DFT results

When Co2ZrO6 in P-31m, trigonal is calculated with DFT (r2SCAN), the density is 5.65 g/cc, the decomposition energy (negative if stable) is 93 meV/atom, the cohesive energy is 5.48 eV atom⁻¹ and the N(EF) is 0.31 per eV per atom.
We ran r2SCAN+rVV10 on SbTe2Se6 in C2/m and found that its density is 5.74 g/cc, its decomposition energy (negative if stable) is 35 meV/atom, its cohesive energy is 2.72 eV atom⁻¹ and its N(EF) is 0.29 per eV per atom.
We ran DFT (r2SCAN) on Pa2Pd2Sn in P4/mbm, tetragonal and found that its density is 11.94 g/cc, its decomposition energy (negative if stable) is 35 meV/atom, its cohesive energy is 5.35 eV atom⁻¹ and its N(EF) is 1.11 per eV per atom.
We ran r2SCAN+U+rVV10 on ScTe2 in Immm, orthorhombic and found that its density is 6.15 g/cc, its decomposition energy (negative if stable) is 56 meV/atom and its N(EF) is 0.28 per eV per atom.
When gamma-Nb4N3 is calculated with r2SCAN+rVV10, the density is 8.30 g/cc, the decomposition energy (negative if stable) is 76 meV/atom, the cohesive energy is 7.13 eV atom⁻¹ and the N(EF) is 0.35 per eV per atom. In experiments on NbN0.75 (alloy, tetragonal, I4/mmm), the density is 8.32 g/cm³ (300 K, 42.9 at.% N).
When Bi3SeS3 in P21/m is calculated with r2SCAN+rVV10, the density is 6.76 g/cc, the decomposition energy (negative if stable) is 123 meV/atom, the cohesive energy is 3.10 eV atom⁻¹ and the N(EF) is 0.27 per eV per atom.
When Li2Ba3Pb5 in P4/mbm, tetragonal is calculated with DFT (r2SCAN), the density is 7.49 g/cc, the decomposition energy (negative if stable) is 21 meV/atom, the cohesive energy is 2.94 eV atom⁻¹ and the N(EF) is 0.46 per eV per atom.
When SrSc2O4 in Fd-3m is calculated with DFT (r2SCAN), the density is 4.05 g/cc, the decomposition energy (negative if stable) is 63 meV/atom and the cohesive energy is 6.62 eV atom⁻¹. In the lab, SrSc2O4 (Pnma) shows a density of 4.59 g/cm³.